First-principles data

Formula & Space group & Theory & Result \\
\hline
HfZr2Ni4Si4 & Immm & r²SCAN & mean Hf Bader volume 14.1 Å3; mean Zr Bader volume 12.8 Å3; mean Ni Bader volume 12.9 Å3; mean Si Bader volume 15.8 Å3 \\
CaSc$_{3}$Al$_{8}$ intermetallic & P3m1 & r²SCAN & mean Ca Bader volume 13.5 Å3; mean Sc Bader volume 13.2 Å3; mean Al Bader volume 21.4 Å3 \\
Ba3CuRu2O9 & P21/m & r²SCAN & mean Ba Bader volume 21.9 Å3; mean Cu Bader volume 8.9 Å3; mean Ru Bader volume 9.8 Å3; mean O Bader volume 12.4 Å3 \\
C12H10ClN3O4 & P-1 & r²SCAN+rVV10 & mean C Bader volume 9.6 Å3; mean H Bader volume 4.7 Å3; mean O Bader volume 17.2 Å3; mean N Bader volume 11.8 Å3; mean Cl Bader volume 26.0 Å3 \\
Sc$_{12}$Co$_{6}$Pt intermetallic & Im$\bar{3}$ & r²SCAN & mean Sc Bader volume 13.4 Å3; mean Co Bader volume 23.2 Å3; mean Pt Bader volume 39.6 Å3 \\
LaMo(PO4)2 & P-3m1 & r²SCAN+U & mean La Bader volume 18.3 Å3; mean Mo Bader volume 13.7 Å3; mean P Bader volume 2.7 Å3; mean O Bader volume 15.2 Å3 \\
Sr3Sc2Si3O12 & Ia-3d & r²SCAN & mean Sr Bader volume 15.6 Å3; mean Sc Bader volume 8.4 Å3; mean Si Bader volume 2.9 Å3; mean O Bader volume 14.6 Å3 \\
Sr$_{3}$CaAu intermetallic & Cm & r²SCAN & mean Sr Bader volume 39.6 Å3; mean Ca Bader volume 37.4 Å3; mean Au Bader volume 57.2 Å3 \\
cadmium platinum oxide (Cd$_{2}$PtO$_{4}$) & Pbam & r²SCAN & mean Cd Bader volume 14.2 Å3; mean Pt Bader volume 12.8 Å3; mean O Bader volume 11.1 Å3 \\
MgTiCu$_{4}$Zn$_{2}$ intermetallic & P4/mmm & r²SCAN & mean Mg Bader volume 5.4 Å3; mean Ti Bader volume 10.1 Å3; mean Cu Bader volume 15.7 Å3; mean Zn Bader volume 14.3 Å3 \\
Sr$_{3}$CaNi$_{2}$ intermetallic & C2/m & r²SCAN+rVV10 & mean Sr Bader volume 34.6 Å3; mean Ca Bader volume 32.3 Å3; mean Ni Bader volume 34.8 Å3 \\
sodium silver zinc fluoride (NaAgZn$_{2}$F$_{6}$) & C2/c & r²SCAN & mean Na Bader volume 7.7 Å3; mean Ag Bader volume 19.6 Å3; mean Zn Bader volume 9.8 Å3; mean F Bader volume 14.1 Å3 \\
PbFeO$_{4}$B & Pnma & r²SCAN+U & mean Pb Bader volume 24.4 Å3; mean Fe Bader volume 7.6 Å3; mean B Bader volume 1.7 Å3; mean O Bader volume 13.8 Å3 \\
rubidium orthophosphate & Pnma & r²SCAN & mean Rb Bader volume 25.5 Å3; mean P Bader volume 2.9 Å3; mean O Bader volume 17.6 Å3 \\
rubidium lead chloride (RbPb$_{3}$Cl$_{7}$) & C2/m & r²SCAN+rVV10 & mean Rb Bader volume 29.8 Å3; mean Pb Bader volume 23.9 Å3; mean Cl Bader volume 31.8 Å3 \\
SrNiZn11 & C2/m & r²SCAN & mean Sr Bader volume 17.5 Å3; mean Ni Bader volume 14.2 Å3; mean Zn Bader volume 15.3 Å3 \\
SrMg$_{3}$Zn intermetallic & P2$_{1}$/m & r²SCAN & mean Sr Bader volume 22.2 Å3; mean Mg Bader volume 20.9 Å3; mean Zn Bader volume 44.2 Å3 \\
radium gadolinium silver selenide (RaGdAgSe$_{3}$) & Cmcm & r²SCAN+rVV10 & mean Ag Bader volume 20.4 Å3; mean Ra Bader volume 30.6 Å3; mean Gd Bader volume 17.4 Å3; mean Se Bader volume 33.0 Å3 \\
Hf2Ni21B6 & Fm-3m & r²SCAN & mean Hf Bader volume 12.1 Å3; mean Ni Bader volume 10.5 Å3; mean B Bader volume 7.2 Å3 \\
Sc$_{3}$Au$_{2}$ intermetallic & P4/mbm & r²SCAN & mean Sc Bader volume 13.3 Å3; mean Au Bader volume 32.1 Å3 \\
cesium yttrium plutonium selenide (Cs$_{3}$Y$_{3}$PuSe$_{8}$) & R$\bar{3}$m & r²SCAN+rVV10 & mean Cs Bader volume 37.9 Å3; mean Y Bader volume 15.3 Å3; mean Pu Bader volume 20.2 Å3; mean Se Bader volume 38.5 Å3 \\
Rb2TlMg2Br7 & I4/mmm & r²SCAN+rVV10 & mean Rb Bader volume 29.3 Å3; mean Tl Bader volume 32.3 Å3; mean Mg Bader volume 5.8 Å3; mean Br Bader volume 38.2 Å3 \\
barium yttrium magnesium telluride (Ba$_{2}$YMgTe$_{5}$) & Cmc2$_{1}$ & r²SCAN+rVV10 & mean Ba Bader volume 28.4 Å3; mean Y Bader volume 16.7 Å3; mean Mg Bader volume 7.4 Å3; mean Te Bader volume 47.8 Å3 \\
Sr$_{5}$C$_{4}$S & Cm & r²SCAN & mean Sr Bader volume 25.6 Å3; mean C Bader volume 21.0 Å3; mean S Bader volume 37.0 Å3 \\